First-principles data

formula & symmetry & method & remark & result & measured \\
\hline
trigonal Te & - & DFT-HSE06 & - & theoretical band gap 0.61 eV & band gap 0.32 eV (298 K) \\
WMoSi$_4$ & #65 & PET-OMAD-S (machine-learned potential) & without LO-TO splitting & highest zone-center phonon 420 cm-1 & - \\